AlTi4S8 (space group F-43m) | r2SCAN | mean Al Bader volume: 5.5 Å3 | mean Ti Bader volume: 9.3 Å3 | mean S Bader volume: 25.9 Å3
NiRhTaO6 (space group P42nm, tetragonal) | r²SCAN+U | mean Ni Bader volume: 8.4 Å3 | mean Rh Bader volume: 10.2 Å3 | mean Ta Bader volume: 9.0 Å3 | mean O Bader volume: 11.6 Å3
Ra3Nb2O2(PO4)4 (space group P-1, triclinic) | r2SCAN | mean Ra Bader volume: 29.3 Å3 | mean Nb Bader volume: 9.1 Å3 | mean P Bader volume: 2.8 Å3 | mean O Bader volume: 16.7 Å3
Y3Cu3Ga8 (space group C2/m, monoclinic) | r2SCAN | mean Y Bader volume: 15.6 Å3 | mean Cu Bader volume: 16.4 Å3 | mean Ga Bader volume: 18.6 Å3
Ti3CTe3 (space group P21/m, monoclinic) | r2SCAN | mean Ti Bader volume: 10.4 Å3 | mean C Bader volume: 15.3 Å3 | mean Te Bader volume: 34.1 Å3
Y2NiPt3Ga4 (space group P-4m2, tetragonal) | r2SCAN | mean Y Bader volume: 15.4 Å3 | mean Ni Bader volume: 15.0 Å3 | mean Pt Bader volume: 25.1 Å3 | mean Ga Bader volume: 14.4 Å3
NiMn2Se4 (space group C2/m, monoclinic) | r2SCAN | mean Ni Bader volume: 11.3 Å3 | mean Mn Bader volume: 11.0 Å3 | mean Se Bader volume: 25.0 Å3
Sr3AsI3 (space group P21/m, monoclinic) | r²SCAN+rVV10 | mean Sr Bader volume: 20.7 Å3 | mean As Bader volume: 46.7 Å3 | mean I Bader volume: 54.8 Å3
C32H36Al2Cl2CrN2S2 (space group P-1, triclinic) | r²SCAN+rVV10 | mean Cl Bader volume: 29.3 Å3
Al2VS4 (space group C2/m) | r2SCAN | mean Al Bader volume: 4.6 Å3 | mean V Bader volume: 11.1 Å3 | mean S Bader volume: 25.1 Å3
YScRhCu (space group F-43m) | r2SCAN | mean Y Bader volume: 14.7 Å3 | mean Sc Bader volume: 11.6 Å3 | mean Rh Bader volume: 27.5 Å3 | mean Cu Bader volume: 20.6 Å3
C8H9F8N4NiSb (space group P4/nmm) | r²SCAN+rVV10 | mean Ni Bader volume: 8.9 Å3 | mean Sb Bader volume: 8.2 Å3 | mean C Bader volume: 9.2 Å3 | mean N Bader volume: 12.8 Å3 | mean H Bader volume: 4.5 Å3 | mean F Bader volume: 15.4 Å3
MgTaN2 (space group P4/mmm, tetragonal) | r2SCAN | mean Mg Bader volume: 4.3 Å3 | mean Ta Bader volume: 10.5 Å3 | mean N Bader volume: 12.9 Å3
CaZr(AsO4)2 (space group C2/m, monoclinic) | r2SCAN | mean Ca Bader volume: 12.7 Å3 | mean Zr Bader volume: 10.1 Å3 | mean As Bader volume: 7.8 Å3 | mean O Bader volume: 16.3 Å3
ordered Sr0.5Ca0.5In0.5Ga0.5 (space group F-43m, cubic) | r2SCAN | mean Sr Bader volume: 20.5 Å3 | mean Ca Bader volume: 16.1 Å3 | mean In Bader volume: 41.8 Å3 | mean Ga Bader volume: 37.2 Å3
SrCuAu4Ga2 (space group R-3m, rhombohedral) | r2SCAN | mean Sr Bader volume: 19.4 Å3 | mean Cu Bader volume: 10.9 Å3 | mean Au Bader volume: 23.8 Å3 | mean Ga Bader volume: 15.5 Å3
Rb3Pb2NpTe6 (space group C2/m, monoclinic) | r²SCAN+rVV10 | mean Rb Bader volume: 30.3 Å3 | mean Pb Bader volume: 27.5 Å3 | mean Np Bader volume: 22.4 Å3 | mean Te Bader volume: 49.1 Å3
RbBiMnCl6 (space group P-31c, trigonal) | r²SCAN+U+rVV10 | mean Rb Bader volume: 29.1 Å3 | mean Bi Bader volume: 20.4 Å3 | mean Mn Bader volume: 11.4 Å3 | mean Cl Bader volume: 34.5 Å3
RuOsP4 (space group P2/m, monoclinic) | r2SCAN | mean Ru Bader volume: 14.2 Å3 | mean Os Bader volume: 15.4 Å3 | mean P Bader volume: 14.6 Å3
Ca2CoRh2 (space group Immm) | r2SCAN | mean Ca Bader volume: 13.9 Å3 | mean Co Bader volume: 18.6 Å3 | mean Rh Bader volume: 26.1 Å3
Mn6AlGe (space group Pm-3) | r2SCAN | mean Mn Bader volume: 13.8 Å3 | mean Al Bader volume: 12.6 Å3 | mean Ge Bader volume: 18.4 Å3
cadmium pyrotantalate (space group Fd-3m, cubic) | r2SCAN | mean Cd Bader volume: 15.2 Å3 | mean Ta Bader volume: 8.8 Å3 | mean O Bader volume: 13.2 Å3
CsHg2VCl8 (space group P-1) | r²SCAN+rVV10 | mean Cs Bader volume: 38.2 Å3 | mean Hg Bader volume: 21.2 Å3 | mean V Bader volume: 9.2 Å3 | mean Cl Bader volume: 29.8 Å3
ZrRhCuSn (space group F-43m, cubic) | r2SCAN | mean Zr Bader volume: 13.6 Å3 | mean Rh Bader volume: 20.2 Å3 | mean Cu Bader volume: 14.0 Å3 | mean Sn Bader volume: 19.2 Å3
C6H16Cl2N2 (space group P21/c, monoclinic) | r²SCAN+rVV10 | mean C Bader volume: 7.7 Å3 | mean H Bader volume: 5.2 Å3 | mean N Bader volume: 13.6 Å3 | mean Cl Bader volume: 36.2 Å3
Fr2Pd3US6 (space group Fmmm) | r²SCAN+rVV10 | mean Fr Bader volume: 41.2 Å3 | mean Pd Bader volume: 19.6 Å3 | mean U Bader volume: 19.0 Å3 | mean S Bader volume: 26.8 Å3
K4LaCe3S8 (space group R-3m) | r²SCAN+rVV10 | mean K Bader volume: 21.3 Å3 | mean La Bader volume: 21.3 Å3 | mean Ce Bader volume: 20.7 Å3 | mean S Bader volume: 35.2 Å3
TiPd4Zn3 (space group I4/mmm, tetragonal) | r2SCAN | mean Ti Bader volume: 9.5 Å3 | mean Pd Bader volume: 17.3 Å3 | mean Zn Bader volume: 11.8 Å3
Ba2Pd3In4Sn (space group P-4m2, tetragonal) | r2SCAN | mean Ba Bader volume: 27.4 Å3 | mean Pd Bader volume: 26.2 Å3 | mean In Bader volume: 24.0 Å3 | mean Sn Bader volume: 28.7 Å3
La5Sn2NTe (space group P4/mmm, tetragonal) | r²SCAN+rVV10 | mean La Bader volume: 25.1 Å3 | mean Sn Bader volume: 46.5 Å3 | mean N Bader volume: 14.5 Å3 | mean Te Bader volume: 48.4 Å3
NaCu2NbS4 (space group Ama2, orthorhombic) | r2SCAN | mean Na Bader volume: 11.0 Å3 | mean Cu Bader volume: 13.8 Å3 | mean Nb Bader volume: 13.9 Å3 | mean S Bader volume: 32.7 Å3
La7Co2Ga2 (space group Cmmm, orthorhombic) | r2SCAN | mean La Bader volume: 28.4 Å3 | mean Co Bader volume: 25.8 Å3 | mean Ga Bader volume: 34.2 Å3